{"formula": "gaseous MoCl4(OH)", "case": "name: tetrachloro(hydroxo)molybdenum", "xc": "ωB97X-D3(BJ)", "largest Cl-Mo-O angle [degrees]": 123}
{"formula": "gaseous MoO2Cl2(SMe2)⁻", "case": "doublet, anion of: dichloro(dimethyl sulfide)dioxomolybdenum", "xc": "ωB97X-D3(BJ)", "largest Cl-Mo-O angle [degrees]": 119, "smallest Cl-Mo-S angle [degrees]": 82, "largest Cl-Mo-S angle [degrees]": 175, "O-Mo-O angle [degrees]": 120, "smallest O-Mo-S angle [degrees]": 82, "largest O-Mo-S angle [degrees]": 83}
{"formula": "gaseous MoCl4(OiPr)", "case": "name: tetrachloro(isopropoxo)molybdenum", "xc": "ωB97X-D3(BJ)", "largest Cl-Mo-O angle [degrees]": 119}
{"formula": "gaseous MoO2Cl2(SMe2)", "case": "name: dichloro(dimethyl sulfide)dioxomolybdenum", "xc": "ωB97X-D3(BJ)", "largest Cl-Mo-O angle [degrees]": 123, "smallest Cl-Mo-S angle [degrees]": 77, "largest Cl-Mo-S angle [degrees]": 167, "O-Mo-O angle [degrees]": 109, "smallest O-Mo-S angle [degrees]": 83, "largest O-Mo-S angle [degrees]": 85}